crystal & case & method & remark & result \\
\hline
an isolated pair of neutral Cu and Rb atoms & lowest electronic state found, relative to the separate atoms & scalar-relativistic r²SCAN & not checked against measurements & interaction energy (1.2 Å apart) 44.95 eV; interaction energy (1.3 Å apart) 28.73 eV; interaction energy (1.4 Å apart) 18.27 eV; interaction energy (1.5 Å apart) 11.52 eV; interaction energy (1.6 Å apart) 7.168 eV; interaction energy (1.8 Å apart) 2.486 eV \\
an isolated pair of neutral Ni and Zr atoms & lowest electronic state found, relative to the separate atoms & scalar-relativistic ωB97M-V & not checked against measurements & interaction energy (0.25 Å apart) 11327.6 eV; interaction energy (0.3 Å apart) 7328.1 eV; interaction energy (0.35 Å apart) 4888.7 eV; interaction energy (0.4 Å apart) 3408.8 eV; interaction energy (0.45 Å apart) 2431.9 eV; interaction energy (0.5 Å apart) 1772.9 eV \\
an isolated pair of neutral Rb and Zr atoms & lowest electronic state found, relative to the separate atoms & scalar-relativistic PBE0 & not checked against measurements & interaction energy (0.7 Å apart) 732.4 eV; interaction energy (0.8 Å apart) 464.1 eV; interaction energy (0.9 Å apart) 303.9 eV; interaction energy (1 Å apart) 202.1 eV; interaction energy (1.1 Å apart) 136.3 eV; interaction energy (1.2 Å apart) 92.57 eV \\
pair of neutral Na and Fe atoms in vacuum & lowest electronic state found, relative to the separate atoms & scalar-relativistic MP2 & not checked against measurements & interaction energy (0.15 Å apart) 9827.5 eV; interaction energy (0.2 Å apart) 5587.5 eV; interaction energy (0.25 Å apart) 3510.7 eV; interaction energy (0.3 Å apart) 2379.1 eV; interaction energy (0.35 Å apart) 1621.3 eV; interaction energy (0.4 Å apart) 1114.4 eV \\
pair of neutral F and Nb atoms in vacuum & lowest electronic state found, relative to the separate atoms & scalar-relativistic MP2 & not checked against measurements & interaction energy (1.3 Å apart) 4.718 eV; interaction energy (1.4 Å apart) -0.137 eV; interaction energy (1.5 Å apart) -2.973 eV \\
pair of neutral Sc and Sb atoms in vacuum & lowest electronic state found, relative to the separate atoms & scalar-relativistic MP2 & not checked against measurements & interaction energy (1.2 Å apart) 77.92 eV; interaction energy (1.3 Å apart) 52.48 eV; interaction energy (1.4 Å apart) 34.98 eV; interaction energy (1.5 Å apart) 23.40 eV; interaction energy (1.6 Å apart) 15.28 eV; interaction energy (1.8 Å apart) 6.228 eV \\
pair of neutral Nb and Hg atoms in vacuum & lowest electronic state found, relative to the separate atoms & scalar-relativistic Hartree-Fock & not checked against measurements & interaction energy (0.35 Å apart) 10991.8 eV; interaction energy (0.4 Å apart) 7564.3 eV; interaction energy (0.45 Å apart) 5283.3 eV; interaction energy (0.5 Å apart) 3763.4 eV; interaction energy (0.6 Å apart) 2062.5 eV; interaction energy (0.7 Å apart) 1206.8 eV \\
an isolated pair of neutral Cr and Lu atoms & lowest electronic state found, relative to the separate atoms & scalar-relativistic LDA & not checked against measurements & interaction energy (1.3 Å apart) 24.07 eV; interaction energy (1.4 Å apart) 13.50 eV; interaction energy (1.5 Å apart) 7.268 eV; interaction energy (1.6 Å apart) 3.249 eV; interaction energy (1.8 Å apart) -0.295 eV; interaction energy (2 Å apart) -1.239 eV \\
pair of neutral K and Ca atoms in vacuum & lowest electronic state found, relative to the separate atoms & scalar-relativistic CCSD(T) & not checked against measurements & interaction energy (0.5 Å apart) 866.1 eV; interaction energy (0.6 Å apart) 529.9 eV; interaction energy (0.7 Å apart) 341.1 eV; interaction energy (0.8 Å apart) 216.1 eV; interaction energy (0.9 Å apart) 139.4 eV; interaction energy (1 Å apart) 95.66 eV \\
pair of neutral Na and Hg atoms in vacuum & lowest electronic state found, relative to the separate atoms & scalar-relativistic LDA & not checked against measurements & interaction energy (1.2 Å apart) 48.20 eV; interaction energy (1.3 Å apart) 31.96 eV; interaction energy (1.4 Å apart) 21.39 eV; interaction energy (1.5 Å apart) 14.50 eV; interaction energy (1.6 Å apart) 9.915 eV; interaction energy (1.8 Å apart) 4.681 eV \\
pair of neutral Na and Se atoms in vacuum & lowest electronic state found, relative to the separate atoms & scalar-relativistic CCSD(T) & not checked against measurements & interaction energy (1.8 Å apart) 1.579 eV; interaction energy (2 Å apart) -0.443 eV; interaction energy (2.2 Å apart) -1.671 eV \\
an isolated pair of neutral S and Bi atoms & lowest electronic state found, relative to the separate atoms & scalar-relativistic ωB97M-V & not checked against measurements; lacks spin-orbit coupling, which matters here & interaction energy (1.6 Å apart) 11.41 eV; interaction energy (1.8 Å apart) 2.031 eV; interaction energy (2 Å apart) -1.885 eV; interaction energy (2.2 Å apart) -3.093 eV \\
pair of neutral Rb and Ba atoms in vacuum & lowest electronic state found, relative to the separate atoms & scalar-relativistic Hartree-Fock & not checked against measurements & interaction energy (3.75 Å apart) 0.497 eV; interaction energy (4 Å apart) 0.350 eV \\
pair of neutral W and Pb atoms in vacuum & lowest electronic state found, relative to the separate atoms & scalar-relativistic LDA & not checked against measurements & interaction energy (1 Å apart) 344.2 eV; interaction energy (1.1 Å apart) 219.7 eV \\
free pair of neutral arsenic atoms & lowest electronic state found, relative to the separate atoms & scalar-relativistic LDA & not checked against measurements & interaction energy (0.6 Å apart) 967.5 eV; interaction energy (0.7 Å apart) 550.3 eV; interaction energy (0.8 Å apart) 310.7 eV; interaction energy (0.9 Å apart) 183.7 eV; interaction energy (1 Å apart) 112.8 eV; interaction energy (1.1 Å apart) 70.52 eV \\
pair of neutral Na and Te atoms in vacuum & lowest electronic state found, relative to the separate atoms & scalar-relativistic Hartree-Fock & not checked against measurements; the basis may hold a barely bound electron too tightly & interaction energy (0.2 Å apart) 10218.2 eV; interaction energy (0.4 Å apart) 2081.4 eV \\